Simulation summary

DFT (r2SCAN) run on SiSn (Pm-3m) finished: density = 5.764 g cm⁻³, mean nearest-neighbour distance = 3.017 Å, unit-cell parameter a = 3.484 Å, shortest interatomic distance involving Sn = 3.017 Å
DFT (PBEsol) run on WMoSi2C4 (P3m1), P3m1 order with 10% unlike pairs finished: density = 6.973 g cm⁻³, mean nearest-neighbour distance = 1.932 Å, unit-cell parameter a = 3.092 Å, cell length c = 22.09 Å
DFT (PBEsol) run on HgPbSe2 (P3m1) finished: density = 7.048 g cm⁻³, mean nearest-neighbour distance = 2.722 Å, unit-cell parameter a = 4.347 Å, cell length c = 8.146 Å, Pb-site bond length averaged over the 4 nearest neighbours = 2.949 Å
DFT (PBEsol) run on ScTaSiGe (Pmc2_1) finished: density = 8.240 g cm⁻³, mean nearest-neighbour distance = 2.565 Å, unit-cell parameter a = 3.784 Å, b-axis length = 5.150 Å, cell length c = 6.755 Å, Ta-site bond length averaged over the 7 nearest neighbours = 2.717 Å
DFT (PBE) run on zinc-blende ZnSe finished: density = 5.095 g cm⁻³, mean nearest-neighbour distance = 2.481 Å, unit-cell parameter a = 5.730 Å, Zn-site bond length averaged over the 4 nearest neighbours = 2.481 Å; vs experiment: density 5.26 g/cm³ (cubic), a = 5.67 Å (298 K)
DFT (PBE) run on CdZnS2 (I-42d) finished: density = 4.380 g cm⁻³, mean nearest-neighbour distance = 2.415 Å, unit-cell parameter a = 5.710 Å, cell length c = 11.25 Å, S-site bond length averaged over the 4 nearest neighbours = 2.464 Å
PBE+D3(BJ) run on MgB2Cl8 (P-3m1) finished: density = 2.012 g cm⁻³, mean nearest-neighbour distance = 1.910 Å, unit-cell parameter a = 6.446 Å, cell length c = 7.558 Å, avg. 1NN shell distance (Cl site) = 1.864 Å
DFT (PBE) run on TiSiC2 (P3m1) finished: density = 3.513 g cm⁻³, mean nearest-neighbour distance = 1.947 Å, unit-cell parameter a = 3.200 Å, cell length c = 10.66 Å, Ti-site bond length averaged over the 4 nearest neighbours = 2.015 Å
DFT (PBE) run on ScTl3C3 (P6_3/mmc) finished: density = 9.329 g cm⁻³, mean nearest-neighbour distance = 2.374 Å, unit-cell parameter a = 3.757 Å, cell length c = 20.22 Å, avg. 1NN shell distance (Tl site) = 2.423 Å
rev-vdW-DF2 run on PbGeCSe (R3m) finished: density = 7.699 g cm⁻³, mean nearest-neighbour distance = 2.215 Å, unit-cell parameter a = 3.255 Å, cell length c = 26.16 Å, Ge-site bond length averaged over the 3 nearest neighbours = 1.962 Å
DFT (PBE) run on SnCd6SeTe6 (Cm) finished: density = 6.655 g cm⁻³, mean nearest-neighbour distance = 2.940 Å, unit-cell parameter a = 7.655 Å, b-axis length = 4.314 Å, cell length c = 24.86 Å, ∠(a, c) of the conventional cell = 95.40 °
rev-vdW-DF2 run on Ta2W2Se5Te3 (P3m1) finished: density = 8.988 g cm⁻³, mean nearest-neighbour distance = 2.627 Å, unit-cell parameter a = 3.468 Å, cell length c = 26.73 Å, Ta-site bond length averaged over the 6 nearest neighbours = 2.647 Å
DFT (PBE) run on MnPd2Sb (P4/mmm), spins alternating (001) planes finished: density = 9.739 g cm⁻³, mean nearest-neighbour distance = 2.851 Å
PBE+D3(BJ) run on MoSSe (P-3m1) finished: density = 6.207 g cm⁻³, mean nearest-neighbour distance = 2.464 Å, unit-cell parameter a = 3.210 Å, cell length c = 24.81 Å
PBE+D3(BJ) run on Al2B4N5Sb (P3m1) finished: density = 4.031 g cm⁻³, mean nearest-neighbour distance = 1.763 Å, unit-cell parameter a = 2.711 Å, cell length c = 18.71 Å, Sb-site bond length averaged over the 3 nearest neighbours = 2.471 Å
DFT (PBE) run on TiSiO4 (I-4) finished: density = 1.850 g cm⁻³, mean nearest-neighbour distance = 1.662 Å, unit-cell parameter a = 5.622 Å, cell length c = 7.951 Å, Ti-site bond length averaged over the 4 nearest neighbours = 1.810 Å